Computed values

According to GGA-PBE, CoRhRuTa (space group Pmmm, no. 47) (+3% [010] uniaxial strain, lateral dimensions fixed) has an electronic DOS in a window of about ±0.2 eV centered on the Fermi energy of 0.937 states/eV per atom and an average Fermi velocity of 3.671 10⁵ m/s.
According to GGA-PBEsol, ScBiTi2O6 (space group R3) has an electronic DOS in a window of about ±0.2 eV centered on the Fermi energy of 0.468 states/eV per atom, a spin polarization around the Fermi energy of 71.92 % and a maximum atom-resolved spin moment of 0.746 μB.
At the MS2 level, L12 Ni3Ge (space group Pm-3m, no. 221) (keeping the Ni3Mn lattice) (remark: doubtful) shows an electronic DOS in a window of about ±0.2 eV centered on the Fermi energy of 0.509 states/eV per atom and a spin polarization around the Fermi energy of -43.71 %.
At the r²SCAN level, InB2Sb3 (space group Fmm2, no. 42) (remark: doubtful) shows an electronic DOS in a window of about ±0.2 eV centered on the Fermi energy of 0.348 states/eV per atom.
According to r²SCAN, NiTi2 (space group Fm-3m) has an electronic DOS in a window of about ±0.2 eV centered on the Fermi energy of 1.585 states/eV per atom and an average Fermi velocity of 2.110 10⁵ m/s.
At the GGA-PBEsol level, Al6CuRu (space group P-6m2, no. 187) shows an electronic DOS in a window of about ±0.2 eV centered on the Fermi energy of 0.369 states/eV per atom.
At the GGA-PBEsol level, LaVO3 (space group Imma) shows an electronic DOS in a window of about ±0.2 eV centered on the Fermi energy of 0.555 states/eV per atom, a spin polarization around the Fermi energy of 95.32 % and a maximum atom-resolved spin moment of 1.670 μB. In the lab, LaVO3 (phase not stated) shows an ordered moment of 1.3 μB (for V, C-type antiferromagnetic phase, approximate).
At the GGA-PBE level, WTiO4 (space group Cmmm) (-1% uniaxial strain along [001]) shows an electronic DOS in a window of about ±0.2 eV centered on the Fermi energy of 0.622 states/eV per atom, a total energy per atom referenced to zero strain of 0.954 meV atom⁻¹ and a σ (uniaxial, tension positive) of -2.835 GPa.
At the GGA-PBEsol level, NbTaN (space group P4/nmm, no. 129) (-1.6% uniaxial strain parallel to [110]) shows an electronic DOS in a window of about ±0.2 eV centered on the Fermi energy of 0.573 states/eV per atom, a total energy per atom referenced to zero strain of 4.256 meV atom⁻¹ and a σ (uniaxial, tension positive) of -6.421 GPa.
According to r²SCAN, Ag6O2ClBr (space group P4/mmm) (remark: doubtful) has an electronic DOS in a window of about ±0.2 eV centered on the Fermi energy of 0.087 states/eV per atom.
According to GGA-PBEsol, CuCo7 (space group C2/m, no. 12) (+1% [001] uniaxial strain, lateral dimensions fixed) has an electronic DOS in a window of about ±0.2 eV centered on the Fermi energy of 1.086 states/eV per atom, a spin polarization around the Fermi energy of -72.00 %, a maximum atom-resolved spin moment of 1.677 μB, a total energy per atom referenced to zero strain of 0.768 meV atom⁻¹ and a σ (uniaxial, tension positive) of 3.079 GPa.
According to r2SCAN+D3(BJ), CuCl2 (space group Fm-3m) has an electronic DOS in a window of about ±0.2 eV centered on the Fermi energy of 1.500 states/eV per atom, an average Fermi velocity of 1.809 10⁵ m/s and a ΔE relative to P4/mmm of 215.9 meV atom⁻¹.
According to GGA-PBE, Ni2CoMnB2 (space group Fmm2, no. 42) has an electronic DOS in a window of about ±0.2 eV centered on the Fermi energy of 0.829 states/eV per atom, a spin polarization around the Fermi energy of -5.30 % and a maximum atom-resolved spin moment of 1.807 μB.
At the BLYP level, L12 Co3Ta (biaxial ε_∥ = -0.75%, (110) plane) shows an electronic DOS in a window of about ±0.2 eV centered on the Fermi energy of 1.009 states/eV per atom, an average Fermi velocity of 2.494 10⁵ m/s, a total energy per atom referenced to zero strain of 1.938 meV atom⁻¹ and a ⟨σ_∥⟩ (tension positive) of -3.350 GPa.
According to r²SCAN, MoSnTe4 (space group P2/m, no. 10) has an electronic DOS in a window of about ±0.2 eV centered on the Fermi energy of 0.595 states/eV per atom.
At the r²SCAN level, A15 SnTa3 (biaxial ε_∥ = -1.2%, (001) plane) shows an electronic DOS in a window of about ±0.2 eV centered on the Fermi energy of 1.013 states/eV per atom.
According to GGA-PBE, AlCuRu (space group Fmmm, no. 69) has an electronic DOS in a window of about ±0.2 eV centered on the Fermi energy of 0.585 states/eV per atom.
At the PBE+SOC level, Pb2Cu3Ag3 (space group Pmm2, no. 25) shows an electronic DOS in a window of about ±0.2 eV centered on the Fermi energy of 0.270 states/eV per atom.
According to GGA-PBE, Ti2AuCuSi4 (space group P-4m2) has an electronic DOS in a window of about ±0.2 eV centered on the Fermi energy of 0.463 states/eV per atom.
At the GGA-PBE level, InCuO2 (space group R3m, no. 160) (-0.75% uniaxial strain parallel to [11-20]) shows an electronic DOS in a window of about ±0.2 eV centered on the Fermi energy of 0.391 states/eV per atom, an average Fermi velocity of 1.759 10⁵ m/s, a total energy per atom referenced to zero strain of -0.095 meV atom⁻¹ and a σ (uniaxial, tension positive) of -0.030 GPa.
According to revTPSS, AgMo (space group Cmmm, no. 65) (-3% uniaxial strain parallel to [100]) has an electronic DOS in a window of about ±0.2 eV centered on the Fermi energy of 0.661 states/eV per atom and an average Fermi velocity of 5.655 10⁵ m/s.
At the GGA-PBEsol level, Al2NiNb (space group I-4m2, no. 119) (biaxial ε_∥ = +3%, (001) plane) shows an electronic DOS in a window of about ±0.2 eV centered on the Fermi energy of 0.844 states/eV per atom, a total energy per atom referenced to zero strain of 16.01 meV atom⁻¹ and a ⟨σ_∥⟩ (tension positive) of 5.652 GPa.
At the GGA-PBE level, ordered Sn0.5Ge0.5 (space group R3m, no. 160) (+3% biaxial strain in (0001), no Poisson relaxation) shows an electronic DOS in a window of about ±0.2 eV centered on the Fermi energy of 0.160 states/eV per atom.
According to GGA-PBEsol, MnAuSrAs2 (space group I-4m2, no. 119) has an electronic DOS in a window of about ±0.2 eV centered on the Fermi energy of 0.273 states/eV per atom, a spin polarization around the Fermi energy of 48.15 % and a maximum atom-resolved spin moment of 3.673 μB.